Relaxed structures from a DFT study of Al on Zr's site near the interface of amorphous ZrO2 on amorphous Al2O3

They can include metastable forms and reference structures, such as a clean host or a free molecule. Learned potentials proposed many of the starting structures, and made any amorphous part.

A periodic cell (Al53O158Zr39, charge +1), relaxed in r2SCAN:
250
Lattice="11 0 0 0 11 0 0 0 23.5601" pbc="T T T"
O 0.726 4.524 0.117
Zr 0.027 6.563 0.167
Zr 4.617 2.238 0.417
Zr 1.113 9.489 0.354
O 2.317 0.15 0.524
O 9.618 3.087 0.513
O 3.837 5.372 0.491
O 6.998 7.193 0.533
Zr 8.114 1.791 0.798
O 9.943 8.224 0.994
Zr 7.956 8.885 1.024
Zr 4.431 9.993 1.043
O 1.409 7.619 1.445
O 4.333 7.736 1.431
O 8.547 10.918 1.388
O 0.867 1.94 1.65
O 7.447 4.931 1.564
O 6.251 9.794 1.767
Zr 5.386 5.748 1.912
O 4.3 1.043 1.997
O 5.002 3.639 2.018
O 10.203 5.794 2.083
Zr 0.026 3.798 2.153
O 0.611 9.933 2.304
O 6.936 1.591 2.549
O 3.21 9.817 2.671
Zr 2.06 0.612 2.789
Zr 10.631 8.134 2.95
O 1.634 4.276 3.116
O 8.492 8.934 3.086
Zr 2.951 7.859 3.233
Zr 8.344 5.331 3.338
O 3.924 6.081 3.367
O 6.686 6.65 3.388
Zr 7.433 10.765 3.417
Zr 5.186 2.341 3.577
O 9.562 3.596 3.606
O 1.193 7.027 3.969
O 3.285 1.64 4.134
O 9.063 0.714 4.244
O 7.028 3.938 4.228
O 9.43 6.943 4.36
O 1.033 0.737 4.523
O 6.108 9.551 4.46
Zr 2.737 4.876 4.638
O 4.492 3.883 4.715
Zr 7.497 7.93 4.885
O 10.973 9.021 4.857
Zr 8.405 2.528 5.034
O 6.525 1.46 5.104
O 3.432 8.34 5.111
Zr 10.437 10.823 5.529
O 8.534 9.559 5.69
O 1.851 3.337 5.768
O 7.521 6.006 5.823
Zr 0.133 7.132 5.814
Zr 5.861 4.736 6.045
O 4.277 0.332 6.088
Zr 2.446 1.381 6.083
O 1.704 5.848 6.162
Zr 4.793 9.359 6.153
O 10.116 2.013 6.306
O 10.216 5.417 6.541
O 4.231 5.915 6.47
O 7.755 3.462 6.73
O 6.483 8.277 6.654
O 1.342 10.879 6.821
Zr 5.857 1.351 7.203
O 4.805 3.182 7.162
Zr 0.732 4.13 7.283
O 1.051 8.032 7.419
O 7.862 0.767 7.53
Zr 8.426 5.327 7.637
Zr 7.879 9.543 7.635
O 9.967 10.431 7.552
Zr 2.934 6.875 7.725
O 8.901 7.563 7.946
O 5.877 10.362 7.94
O 3.765 8.735 7.971
O 6.383 5.143 8.091
Zr 9.545 1.606 8.21
O 1.509 2.431 8.168
O 3.808 0.856 8.26
Zr 0.769 9.827 8.445
O 9.953 3.729 8.495
O 1.604 5.428 8.587
O 6.133 2.253 9.047
Zr 4.996 4.018 9.069
O 4.151 6.032 9.407
Zr 4.301 10.183 9.544
O 10.815 0.671 9.576
O 3.623 1.314 9.641
O 8.612 5.609 9.673
O 8.446 9.573 9.675
Al 2.1 2.361 9.85
O 2.183 10.186 9.826
Zr 9.408 7.561 9.962
O 8.701 2.224 10.147
O 3.181 3.783 10.128
O 5.8 8.598 10.109
O 0.056 8.693 10.084
O 2.348 7.445 10.233
O 0.78 3.716 10.586
Zr 9.665 4.131 10.61
Zr 2.027 5.465 10.594
O 5.816 0.142 10.736
Zr 6.78 1.924 10.9
O 5.888 3.868 10.965
Zr 4.522 7.261 11.003
O 10.692 6.069 11.086
Zr 7.159 9.634 11.216
Zr 10.129 0.738 11.439
O 1.772 1.596 11.528
Zr 1.642 9 11.505
O 3.749 9.117 11.494
O 8.41 7.914 11.653
O 8.133 0.466 11.96
O 6.211 6.51 12.142
O 8.325 4.364 12.18
O 3.314 5.998 12.195
O 10.345 2.547 12.255
Al 0.994 3.161 12.303
Al 6.584 4.775 12.266
O 10.984 10.168 12.318
O 6.536 2.196 12.947
Al 10.798 6.297 12.868
O 1.163 7.454 12.982
Al 2.616 1.2 13.053
O 0.755 4.785 13.118
Al 7.52 7.355 13.136
O 6.905 9.122 13.197
O 2.085 10.47 13.432
O 4.233 0.679 13.592
Al 8.095 1.355 13.645
O 2.247 2.9 13.574
O 9.127 6.31 13.667
Al 2.759 6.636 13.793
O 9.726 0.649 13.98
O 6.649 4.649 14.041
Al 0.279 10.647 14.099
Al 8.437 4.571 14.172
O 3.547 8.217 14.167
Al 5.567 1.589 14.282
Al 3.611 10.028 14.391
O 8.687 2.837 14.486
O 4.389 5.875 14.645
O 6.929 0.501 14.738
Al 1.534 4.119 14.828
O 6.774 7.319 14.902
Al 6.838 9.729 14.861
O 0.881 1.211 14.998
Al 10.244 2.127 15.096
O 1.946 5.856 15.228
Al 4.905 7.539 15.185
Al 5.408 4.623 15.288
O 10.836 3.871 15.44
O 5.169 9.518 15.44
O 10.842 9.627 15.44
O 5.187 2.809 15.528
O 8.229 9.202 15.813
O 3.156 10.93 15.879
O 8.434 5.221 15.962
Al 8.2 7.329 16.079
Al 2.177 1.382 16.214
O 2.361 3.219 16.166
O 9.969 7.087 16.384
O 9.726 1.247 16.546
Al 9.335 10.438 16.547
Al 10.243 5.201 16.609
Al 0.045 8.444 16.731
O 4.302 7.348 16.84
O 5.848 4.884 17.038
Al 2.27 6.266 16.981
Al 4.352 10.342 17.161
Al 5.509 2.409 17.311
O 1.629 7.926 17.345
O 5.328 0.735 17.546
O 7.256 2.859 17.506
Al 7.638 4.671 17.499
O 0.714 5.522 17.536
O 7.345 7.159 17.649
Al 8.541 1.69 17.745
O 8.017 0.018 17.76
O 10.32 9.687 17.836
O 2.441 1.558 17.918
Al 2.512 3.402 17.964
Al 5.602 7.625 17.983
O 9.569 4.372 18.094
O 3.174 5.184 18.069
O 5.518 9.345 18.163
O 2.955 10.095 18.34
O 4.381 3.162 18.547
Al 4.883 4.972 18.609
Al 6.845 10.297 18.829
Al 2.14 8.676 18.869
O 1.137 3.561 19.13
Al 0.131 5.069 19.222
O 7.607 5.134 19.242
O 9.137 2.062 19.327
O 5.3 6.577 19.33
Al 2.652 0.522 19.424
Al 8.02 6.99 19.417
Al 10.673 10.38 19.432
O 9.753 6.871 19.625
O 7.649 8.888 19.621
O 0.83 0.642 19.729
Al 8.794 3.844 19.772
O 0.688 8.998 19.84
O 1.11 6.237 20.209
O 3.046 7.926 20.156
O 6.676 0.438 20.254
Al 0.953 2.317 20.377
O 5.314 4.423 20.413
O 2.713 2.016 20.45
Al 3.942 3.223 20.573
Al 0.005 7.568 20.604
O 9.427 10.78 20.581
Al 8.243 1.275 20.702
O 10.232 4.25 20.733
O 3.713 10.65 20.731
O 7.803 3.031 21.027
Al 2.687 6.32 21.008
Al 5.759 6.07 21.106
O 7.272 7.001 21.123
O 2.958 4.544 21.345
Al 7.226 8.741 21.325
Al 3.95 8.914 21.349
Al 5.248 0.301 21.426
O 5.027 2.225 21.587
O 5.641 9.389 21.65
Al 6.352 3.452 21.823
O 4.374 6.949 21.884
O 0.419 2.413 22.088
O 0.078 8.081 22.308
Al 9.478 10.622 22.337
O 8.42 1.014 22.479
Al 10.325 3.861 22.547
O 6.413 5.071 22.516
O 8.338 9.291 22.574
O 2.015 6.407 22.726
O 9.396 5.508 22.935
O 3.142 8.897 23.04
Al 2.495 4.556 23.117
O 0.024 10.96 23.065
O 5.077 0.346 23.216
O 2.746 2.782 23.43
Al 1.253 1.535 23.472
O 6.55 2.713 23.491
Al 7.727 5.691 23.504
Al 3.512 7.096 23.512

A periodic cell (Al53O158Zr39, charge +1), relaxed in r2SCAN:
250
Lattice="11 0 0 0 11 0 0 0 23.5601" pbc="T T T"
Al 3.26 7.132 0.041
O 0.692 4.507 0.123
Zr 0.008 6.557 0.127
Zr 4.598 2.272 0.401
Zr 1.094 9.453 0.367
O 9.6 3.084 0.501
O 3.708 5.405 0.513
O 7.06 7.228 0.546
O 2.292 0.138 0.572
Zr 8.108 1.79 0.815
O 10.083 8.281 1.04
Zr 8.019 8.902 1.036
Zr 4.452 9.98 1
O 1.664 7.531 1.226
O 4.351 7.773 1.38
O 8.568 10.934 1.439
O 7.422 4.954 1.579
O 0.84 1.932 1.657
O 6.285 9.814 1.725
Zr 5.316 5.805 1.858
O 4.307 1.106 1.982
O 4.979 3.692 1.986
Zr 10.985 3.796 2.14
O 10.206 5.861 2.104
O 0.786 9.747 2.406
O 6.944 1.623 2.605
O 3.349 9.879 2.693
Zr 2.08 0.585 2.762
O 1.584 4.274 3.104
Zr 10.61 7.995 3.053
O 8.457 8.905 3.1
Zr 2.924 7.941 3.207
O 3.886 6.155 3.348
Zr 8.248 5.319 3.371
O 6.607 6.663 3.388
Zr 7.382 10.755 3.407
Zr 5.143 2.415 3.565
O 9.468 3.58 3.557
O 1.237 7.007 3.87
O 3.287 1.576 4.142
O 6.927 3.927 4.243
O 9.007 0.702 4.252
O 9.34 6.917 4.406
O 0.962 0.733 4.462
O 6.026 9.578 4.466
Zr 2.601 5.041 4.606
O 4.356 3.94 4.683
Zr 7.403 7.931 4.881
Zr 8.338 2.506 5.008
O 10.899 8.923 4.953
O 3.377 8.418 5.133
O 6.414 1.471 5.152
Zr 10.393 10.787 5.502
O 8.462 9.572 5.644
O 1.799 3.411 5.714
O 7.432 5.991 5.791
Zr 2.301 1.424 5.98
Zr 5.721 4.782 6.02
Zr 10.818 7.146 6.106
O 1.529 5.948 6.178
Zr 4.709 9.441 6.162
O 4.09 0.424 6.346
O 10.081 1.993 6.281
O 10.133 5.174 6.365
O 4.111 5.969 6.425
O 7.718 3.402 6.736
O 6.433 8.333 6.681
O 1.267 10.881 6.786
Zr 5.778 1.431 7.238
O 4.747 3.229 7.187
Zr 0.709 4.11 7.262
O 7.796 0.788 7.496
O 1.042 8.096 7.484
O 9.888 10.435 7.515
Zr 8.403 5.238 7.553
Zr 7.787 9.682 7.567
Zr 2.829 6.947 7.692
O 9.293 7.362 7.672
O 6.343 5.188 8.026
O 3.747 8.775 7.983
O 5.791 10.445 7.951
O 1.532 2.36 8.095
Zr 9.491 1.642 8.18
O 9.95 3.727 8.487
O 1.604 5.42 8.536
Zr 0.71 9.902 8.452
O 6.224 2.332 9.044
O 3.804 1.079 9.14
Zr 5.058 4.04 9.093
O 10.736 0.646 9.514
O 4.152 5.979 9.465
O 8.359 9.376 9.522
Al 2.411 2.059 9.633
O 8.537 5.622 9.581
Zr 4.271 10.186 9.56
O 2.131 10.243 9.842
Zr 9.406 7.517 9.904
O 3.209 3.624 10.006
O 8.694 2.25 10.136
O 0.014 8.715 10.071
O 2.336 7.413 10.162
O 5.804 8.573 10.15
Zr 2.17 5.386 10.485
O 0.707 3.969 10.625
Zr 9.625 4.197 10.603
O 5.87 0.135 10.716
Zr 6.814 1.903 10.918
O 5.864 3.835 11.034
Zr 4.544 7.262 11.022
O 10.524 6.178 11.123
Zr 7.199 9.611 11.206
Zr 10.216 0.775 11.42
O 1.709 1.651 11.354
Zr 1.62 8.939 11.455
O 3.71 9.097 11.457
O 8.404 7.901 11.611
O 8.236 0.401 11.912
O 10.304 2.605 12.177
Al 0.906 3.297 12.244
O 8.32 4.428 12.194
O 3.284 5.983 12.188
O 6.2 6.503 12.174
Al 6.572 4.769 12.307
O 0.096 10.209 12.32
Al 2.46 1.283 12.922
Al 10.757 6.358 12.88
O 6.718 2.152 12.97
O 1.162 7.483 12.987
O 4.211 1.392 13.136
Al 7.544 7.351 13.134
O 0.632 4.838 13.202
O 6.954 9.115 13.199
O 2.214 10.571 13.441
O 4.848 0.076 13.469
O 2.093 2.932 13.509
Al 8.219 1.347 13.652
O 9.097 6.363 13.705
Al 2.749 6.624 13.785
O 9.857 0.696 13.937
O 6.656 4.591 14.073
Al 0.357 10.656 14.119
Al 8.45 4.57 14.182
O 3.585 8.176 14.166
Al 5.701 1.54 14.277
Al 3.68 9.957 14.391
O 8.786 2.851 14.489
O 4.404 5.815 14.642
O 7.101 0.489 14.808
Al 1.51 4.153 14.829
O 6.79 7.287 14.899
Al 6.888 9.713 14.872
O 0.945 1.197 15.057
Al 10.314 2.126 15.149
O 1.964 5.874 15.23
Al 4.943 7.47 15.19
Al 5.404 4.552 15.307
O 10.895 9.6 15.415
O 10.887 3.837 15.537
O 5.228 9.441 15.489
O 5.251 2.716 15.556
O 3.381 0.07 15.781
O 8.271 9.163 15.821
O 8.467 5.208 15.973
O 2.457 3.262 16.116
Al 8.225 7.291 16.073
Al 2.301 1.435 16.167
O 10 7.066 16.393
O 9.738 1.21 16.549
Al 10.285 5.204 16.634
Al 9.334 10.412 16.576
Al 0.075 8.425 16.715
O 4.294 7.283 16.838
O 5.869 4.85 17.041
Al 2.349 6.275 16.984
Al 4.42 10.347 17.149
Al 5.568 2.37 17.349
O 1.66 7.923 17.327
O 7.305 2.85 17.51
Al 7.66 4.667 17.501
O 0.781 5.507 17.526
O 7.344 7.143 17.642
O 5.434 0.69 17.662
Al 8.573 1.668 17.763
O 10.355 9.664 17.826
O 8.054 10.994 17.802
O 2.529 1.58 17.877
Al 2.556 3.42 17.941
Al 5.599 7.602 17.982
O 9.62 4.398 18.126
O 3.223 5.167 18.09
O 5.506 9.312 18.171
O 2.959 10.111 18.248
O 4.442 3.146 18.57
Al 4.937 4.954 18.635
Al 2.167 8.691 18.84
Al 6.803 10.325 18.83
O 1.176 3.53 19.113
Al 0.186 5.032 19.199
O 7.617 5.125 19.238
O 9.142 2.082 19.345
O 5.322 6.569 19.345
Al 2.69 0.52 19.378
Al 7.986 7.003 19.435
Al 10.698 10.376 19.417
O 9.711 6.942 19.647
O 7.589 8.894 19.645
O 0.861 0.645 19.667
Al 8.82 3.867 19.788
O 0.73 9.012 19.837
O 1.121 6.26 20.131
O 3.081 7.922 20.103
O 6.691 0.444 20.286
O 2.744 1.988 20.442
Al 0.989 2.295 20.369
O 5.343 4.43 20.445
Al 3.967 3.209 20.56
Al 0.014 7.577 20.575
O 9.459 10.796 20.571
Al 8.254 1.288 20.723
O 10.27 4.274 20.733
O 3.748 10.621 20.67
Al 2.693 6.312 20.96
O 7.849 3.065 21.08
Al 5.708 6.091 21.164
O 7.244 6.991 21.16
O 2.963 4.523 21.306
Al 5.245 0.298 21.425
Al 7.215 8.738 21.355
Al 3.95 8.878 21.352
O 5.049 2.232 21.586
O 5.631 9.385 21.72
Al 6.364 3.47 21.838
O 4.299 6.956 21.911
O 0.411 2.393 22.07
O 0.047 8.084 22.288
Al 9.501 10.619 22.317
O 8.43 0.999 22.496
Al 10.313 3.846 22.532
O 6.353 5.082 22.586
O 1.92 6.345 22.61
O 8.369 9.287 22.579
O 9.376 5.498 22.936
O 3.073 8.929 23
Al 2.452 4.547 23.073
O 0.024 10.959 23.089
O 5.036 0.373 23.204
O 2.716 2.773 23.406
Al 1.231 1.521 23.479
O 6.555 2.707 23.503
Al 7.714 5.7 23.517

A periodic cell (Al53O158Zr39, net moment 1 μB), relaxed in r2SCAN:
250
Lattice="11 0 0 0 11 0 0 0 23.5601" pbc="T T T"
O 0.69 4.487 0.129
Zr 0.008 6.538 0.143
Al 3.265 7.114 0.062
Zr 4.604 2.274 0.428
Zr 1.096 9.439 0.385
O 9.596 3.06 0.519
O 3.709 5.387 0.532
O 2.297 0.121 0.581
O 7.062 7.219 0.567
Zr 8.102 1.759 0.832
Zr 4.466 9.963 1.013
O 10.09 8.269 1.056
Zr 8.024 8.902 1.061
O 1.654 7.513 1.261
O 4.359 7.761 1.39
O 8.583 10.911 1.434
O 7.424 4.956 1.623
O 0.851 1.913 1.67
O 6.29 9.806 1.763
Zr 5.324 5.797 1.878
O 4.266 1.125 2.01
O 4.997 3.684 2.006
Zr 10.981 3.776 2.146
O 10.234 5.841 2.112
O 0.814 9.735 2.429
O 6.913 1.573 2.595
O 3.367 9.869 2.697
Zr 2.103 0.572 2.78
O 1.592 4.244 3.098
Zr 10.631 7.967 3.061
O 8.468 8.882 3.11
Zr 2.932 7.941 3.237
Zr 8.253 5.286 3.438
O 3.88 6.156 3.359
O 6.582 6.638 3.431
Zr 7.38 10.732 3.483
Zr 5.173 2.412 3.597
O 9.48 3.571 3.583
O 1.248 6.968 3.932
O 9.049 0.712 4.197
O 3.348 1.511 4.227
O 6.924 3.859 4.269
O 9.382 6.899 4.394
O 0.971 0.743 4.46
O 6.023 9.507 4.492
Zr 2.582 5.027 4.603
O 4.35 3.964 4.662
Zr 7.462 7.901 4.874
Zr 8.38 2.468 5.041
O 10.894 8.901 4.959
O 3.372 8.435 5.132
O 6.471 1.397 5.15
Zr 10.389 10.777 5.504
O 8.417 9.653 5.588
O 1.8 3.397 5.714
O 7.563 5.895 5.683
Zr 2.242 1.406 6.021
Zr 5.726 4.87 5.97
Zr 10.914 7.125 6.112
Zr 4.772 9.3 6.234
O 4.096 0.386 6.25
O 10.109 1.901 6.279
O 1.628 5.923 6.254
O 10.249 5.137 6.351
O 4.178 6.057 6.472
O 6.511 8.213 6.677
O 7.893 3.328 6.812
O 1.242 10.839 6.784
O 4.908 3.315 7.114
Zr 5.789 1.419 7.273
Zr 0.801 4.116 7.339
Zr 8.518 5.207 7.529
O 1.086 8.091 7.503
O 9.857 10.409 7.495
O 7.773 0.786 7.607
O 9.361 7.323 7.624
Zr 7.805 9.672 7.558
Zr 2.854 6.95 7.805
O 5.829 10.367 7.847
O 6.458 5.289 7.923
O 3.781 8.754 8.046
O 1.645 2.298 8.064
Zr 9.479 1.665 8.206
O 3.941 0.969 8.447
O 10.087 3.715 8.516
Zr 0.659 9.89 8.489
O 1.57 5.46 8.644
Zr 5.197 4.197 9.042
O 6.084 2.338 9.074
Al 2.796 1.986 9.428
O 10.654 0.616 9.539
O 8.582 5.586 9.547
O 4.202 6.05 9.481
O 8.353 9.297 9.491
O 3.323 3.647 9.749
Zr 4.254 10.251 9.706
O 2.113 10.218 9.796
Zr 9.415 7.457 9.921
O 8.585 2.359 10.044
O 0.024 8.653 10.065
O 5.738 8.65 10.197
O 2.352 7.358 10.316
O 5.928 0.153 10.621
Zr 2.248 5.26 10.561
O 0.83 3.83 10.745
Zr 9.686 4.161 10.665
O 3.417 1.172 10.909
Zr 6.783 1.966 10.918
O 5.897 3.95 10.982
Zr 4.48 7.324 11.093
O 10.53 6.114 11.165
Zr 7.237 9.639 11.184
Zr 10.249 0.747 11.507
Zr 1.556 8.945 11.549
O 3.671 9.165 11.505
O 8.394 7.887 11.594
O 8.157 0.484 11.912
O 1.108 1.361 11.992
O 10.082 2.711 12.147
O 8.29 4.521 12.204
O 3.329 5.907 12.234
O 6.17 6.57 12.2
Al 6.553 4.841 12.31
Al 0.838 3.117 12.385
O 10.893 10.015 12.359
Al 2.785 1.168 12.616
Al 10.779 6.29 12.925
O 6.574 2.228 12.953
O 1.187 7.408 13.017
Al 7.549 7.383 13.132
O 6.959 9.15 13.165
O 0.587 4.732 13.271
O 2.328 2.943 13.409
O 2.12 10.423 13.361
O 4.283 0.643 13.579
Al 8.158 1.411 13.612
O 9.107 6.397 13.733
Al 2.792 6.61 13.817
O 9.818 0.745 13.9
O 6.642 4.658 14.077
O 3.612 8.203 14.118
Al 0.373 10.707 14.066
Al 8.432 4.605 14.165
Al 5.597 1.568 14.268
Al 3.623 10.051 14.337
O 8.727 2.882 14.506
O 7 0.511 14.708
O 4.407 5.874 14.674
Al 1.57 4.082 14.799
Al 6.873 9.738 14.843
O 6.792 7.349 14.901
O 0.889 1.237 15.069
Al 10.275 2.14 15.151
O 1.972 5.833 15.236
Al 4.94 7.548 15.182
Al 5.398 4.6 15.31
O 5.207 9.521 15.432
O 10.867 9.674 15.418
O 5.223 2.782 15.536
O 10.906 3.818 15.565
O 8.257 9.202 15.806
O 3.18 10.899 15.861
O 8.465 5.227 15.979
O 2.469 3.221 16.124
Al 8.234 7.32 16.068
Al 2.251 1.385 16.165
O 10.009 7.092 16.387
O 9.673 1.223 16.536
Al 9.354 10.424 16.547
Al 10.283 5.195 16.623
Al 0.083 8.464 16.685
O 4.316 7.354 16.838
Al 2.303 6.259 16.977
O 5.864 4.879 17.051
Al 4.376 10.322 17.132
Al 5.525 2.393 17.315
O 1.652 7.924 17.324
O 7.267 2.855 17.512
Al 7.655 4.668 17.498
O 0.755 5.515 17.548
O 5.343 0.72 17.557
O 7.362 7.162 17.652
Al 8.519 1.657 17.759
O 10.351 9.678 17.828
O 8.032 10.979 17.806
O 2.492 1.559 17.889
Al 2.545 3.397 17.936
Al 5.615 7.619 17.984
O 9.607 4.391 18.129
O 3.211 5.175 18.073
O 5.526 9.335 18.167
O 2.973 10.084 18.324
O 4.42 3.158 18.576
Al 4.92 4.97 18.631
Al 2.152 8.668 18.855
Al 6.84 10.278 18.861
O 1.175 3.532 19.126
Al 0.167 5.028 19.209
O 7.607 5.119 19.242
O 9.109 2.068 19.338
O 5.321 6.58 19.35
Al 2.683 0.51 19.393
Al 7.985 6.98 19.446
Al 10.691 10.372 19.422
O 0.853 0.635 19.704
O 9.707 6.906 19.673
O 7.601 8.867 19.681
Al 8.808 3.852 19.785
O 0.707 8.994 19.843
O 3.06 7.91 20.135
O 1.111 6.241 20.158
O 6.678 0.427 20.287
Al 0.992 2.293 20.38
O 2.746 1.983 20.451
O 5.339 4.431 20.453
Al 3.969 3.205 20.558
Al 0.006 7.562 20.591
O 9.449 10.788 20.579
Al 8.243 1.278 20.726
O 10.257 4.246 20.742
O 3.739 10.619 20.723
Al 2.684 6.301 20.982
O 7.84 3.055 21.087
Al 5.703 6.081 21.177
O 7.242 6.968 21.177
O 2.962 4.513 21.323
Al 5.243 0.294 21.448
Al 7.212 8.709 21.389
Al 3.942 8.873 21.372
O 5.048 2.227 21.595
O 5.63 9.368 21.747
Al 6.362 3.463 21.853
O 4.298 6.943 21.929
O 0.414 2.38 22.086
O 0.048 8.066 22.304
Al 9.496 10.611 22.328
O 8.419 0.986 22.502
Al 10.306 3.825 22.544
O 6.348 5.072 22.61
O 1.921 6.332 22.637
O 8.374 9.271 22.595
O 9.37 5.477 22.958
O 3.069 8.909 23.024
Al 2.453 4.531 23.089
O 0.024 10.941 23.099
O 5.06 0.373 23.235
O 2.721 2.759 23.42
Al 1.238 1.505 23.491
O 6.561 2.701 23.516
Al 7.711 5.684 23.551

A periodic cell (Al53O158Zr39, charge +1), relaxed in HSE06:
250
Lattice="11 0 0 0 11 0 0 0 23.5601" pbc="T T T"
Al 3.252 7.142 0.071
O 0.696 4.513 0.151
Zr 0.009 6.558 0.153
Zr 4.61 2.269 0.415
Zr 1.087 9.46 0.412
O 9.609 3.074 0.518
O 3.707 5.425 0.547
O 7.1 7.262 0.521
O 2.28 0.142 0.603
Zr 8.108 1.799 0.806
Zr 4.443 9.985 1.008
O 10.089 8.275 1.088
Zr 8.04 8.909 1.07
O 1.658 7.545 1.232
O 4.349 7.777 1.415
O 8.538 10.95 1.445
O 7.404 4.994 1.585
O 0.858 1.944 1.691
O 6.274 9.806 1.73
Zr 5.293 5.81 1.903
O 4.306 1.131 2.001
O 4.977 3.71 1.995
O 10.222 5.855 2.122
Zr 10.991 3.808 2.158
O 0.794 9.745 2.429
O 6.942 1.663 2.594
O 3.346 9.894 2.683
Zr 2.08 0.586 2.789
Zr 10.626 7.979 3.097
O 8.434 8.935 3.138
O 1.559 4.284 3.159
Zr 2.945 7.966 3.236
Zr 8.236 5.327 3.368
O 3.883 6.175 3.385
O 6.617 6.662 3.419
Zr 7.331 10.786 3.367
O 9.457 3.571 3.546
Zr 5.128 2.456 3.578
O 1.275 7.011 3.877
O 3.29 1.568 4.176
O 8.932 0.634 4.335
O 6.951 3.962 4.276
O 9.335 6.91 4.414
O 0.959 0.707 4.483
Zr 2.583 5.069 4.634
O 6.089 9.654 4.551
O 4.356 3.982 4.689
Zr 7.397 7.958 4.917
Zr 8.348 2.505 4.998
O 10.928 8.902 4.972
O 6.395 1.514 5.115
O 3.436 8.502 5.113
Zr 10.39 10.759 5.541
O 1.806 3.438 5.743
O 8.555 9.413 5.778
O 7.407 6.03 5.879
Zr 2.267 1.448 5.99
Zr 5.692 4.835 6.066
O 1.524 5.968 6.236
Zr 10.799 7.146 6.161
O 10.069 1.951 6.265
Zr 4.691 9.474 6.272
O 10.137 5.151 6.361
O 4.042 0.505 6.486
O 4.093 5.993 6.489
O 7.734 3.356 6.746
O 6.404 8.378 6.719
O 1.239 10.912 6.828
Zr 5.822 1.484 7.165
O 4.746 3.254 7.179
Zr 0.723 4.158 7.283
O 7.788 0.793 7.496
O 1.045 8.117 7.522
Zr 8.409 5.199 7.571
Zr 7.752 9.717 7.598
O 9.881 10.465 7.555
O 9.384 7.238 7.727
Zr 2.815 6.948 7.806
O 5.749 10.517 7.956
O 1.568 2.404 8.104
O 6.353 5.119 8.066
O 3.765 8.777 8.054
Zr 9.494 1.633 8.163
O 9.99 3.695 8.47
Zr 0.713 9.912 8.495
O 1.58 5.426 8.618
O 6.013 2.243 9.053
Zr 4.981 4.039 9.11
O 4.146 6.013 9.444
O 10.719 0.669 9.539
O 8.378 9.22 9.462
O 8.592 5.565 9.595
O 3.538 1.236 9.749
Al 2.038 2.368 9.822
Zr 4.31 10.156 9.755
Zr 9.484 7.437 9.888
O 2.16 10.154 9.854
O 8.606 2.299 10.055
O 3.162 3.748 10.131
O 0.024 8.701 10.099
O 2.32 7.402 10.209
O 5.799 8.579 10.193
O 6.104 0.029 10.527
O 0.768 3.722 10.552
Zr 9.641 4.094 10.595
Zr 2.035 5.434 10.624
Zr 6.777 1.878 10.873
O 5.897 3.862 10.963
Zr 4.557 7.206 11.023
O 3.952 1.004 11.121
O 10.698 6.032 11.07
Zr 7.309 9.55 11.177
O 1.478 1.534 11.441
Zr 10.28 0.75 11.476
Zr 1.617 8.952 11.508
O 3.741 9.053 11.481
O 8.501 7.823 11.596
O 8.253 0.424 11.874
O 6.244 6.501 12.133
O 10.242 2.634 12.169
O 8.342 4.412 12.159
O 3.333 5.991 12.201
Al 0.94 3.121 12.28
Al 6.609 4.764 12.252
O 0.025 10.129 12.336
Al 2.839 1.154 12.656
O 6.621 2.155 12.903
Al 10.824 6.256 12.858
O 1.184 7.414 12.96
O 0.798 4.748 13.091
Al 7.597 7.315 13.114
O 7.03 9.092 13.147
O 2.161 10.524 13.339
O 2.267 2.787 13.435
O 4.329 0.651 13.62
Al 8.192 1.357 13.579
O 9.177 6.285 13.669
Al 2.809 6.634 13.807
O 9.863 0.728 13.875
O 6.679 4.644 14.022
Al 0.391 10.694 14.112
Al 8.463 4.562 14.159
O 3.568 8.231 14.159
Al 5.661 1.567 14.274
Al 3.652 10.063 14.36
O 8.733 2.838 14.467
O 4.44 5.905 14.639
O 7.046 0.476 14.678
Al 1.591 4.058 14.775
Al 6.906 9.707 14.814
O 6.836 7.325 14.881
O 0.877 1.204 15.111
Al 10.278 2.125 15.124
O 1.988 5.812 15.202
Al 4.949 7.575 15.178
Al 5.447 4.638 15.276
O 10.89 3.856 15.43
O 5.237 9.512 15.387
O 10.873 9.636 15.409
O 5.259 2.822 15.485
O 8.265 9.197 15.818
O 3.169 10.87 15.873
O 8.466 5.206 15.96
O 2.45 3.2 16.115
Al 8.229 7.334 16.095
Al 2.254 1.364 16.183
O 9.999 7.086 16.377
O 9.646 1.225 16.511
Al 10.268 5.188 16.594
Al 9.344 10.426 16.564
Al 0.076 8.454 16.697
O 4.365 7.38 16.832
O 5.877 4.881 17.031
Al 2.268 6.24 16.958
Al 4.379 10.339 17.151
Al 5.521 2.435 17.276
O 1.647 7.907 17.326
O 5.319 0.766 17.453
O 7.265 2.857 17.497
Al 7.665 4.658 17.494
O 0.736 5.491 17.515
O 7.372 7.17 17.666
Al 8.506 1.658 17.752
O 10.367 9.694 17.822
O 8.039 10.975 17.817
O 2.485 1.557 17.896
Al 2.551 3.393 17.934
O 3.207 5.182 18.031
Al 5.634 7.647 17.994
O 9.601 4.373 18.098
O 5.556 9.371 18.17
O 2.976 10.083 18.335
O 4.414 3.178 18.546
Al 4.913 4.988 18.603
Al 2.151 8.663 18.858
Al 6.893 10.249 18.9
O 1.18 3.544 19.121
Al 0.16 5.037 19.201
O 7.62 5.114 19.233
O 9.101 2.067 19.326
O 5.322 6.589 19.34
Al 2.679 0.514 19.406
Al 10.7 10.38 19.429
Al 8 6.959 19.459
O 0.857 0.644 19.723
O 9.727 6.867 19.666
O 7.634 8.844 19.705
Al 8.812 3.844 19.776
O 0.697 8.988 19.836
O 1.125 6.243 20.142
O 3.054 7.922 20.146
O 6.685 0.426 20.284
O 2.752 2 20.44
Al 1 2.314 20.386
O 5.331 4.441 20.427
Al 3.967 3.225 20.56
Al 0.01 7.552 20.594
O 9.45 10.795 20.576
Al 8.244 1.285 20.722
O 10.262 4.232 20.733
O 3.738 10.629 20.722
Al 2.685 6.313 20.993
O 7.835 3.055 21.071
Al 5.692 6.085 21.165
O 7.245 6.958 21.18
O 2.971 4.528 21.337
Al 5.243 0.293 21.437
Al 7.219 8.697 21.414
Al 3.943 8.883 21.376
O 5.047 2.238 21.59
O 5.636 9.376 21.721
Al 6.361 3.469 21.838
O 4.296 6.957 21.928
O 0.436 2.401 22.098
O 0.026 8.053 22.308
Al 9.499 10.625 22.323
O 8.433 1.007 22.496
Al 10.32 3.844 22.55
O 6.345 5.075 22.585
O 1.916 6.344 22.637
O 8.372 9.297 22.61
O 9.383 5.488 22.957
O 3.082 8.938 23.037
Al 2.461 4.554 23.101
O 0.017 10.944 23.113
O 5.031 0.376 23.219
O 2.736 2.783 23.439
Al 1.24 1.535 23.512
O 6.554 2.705 23.506
Al 7.706 5.713 23.509
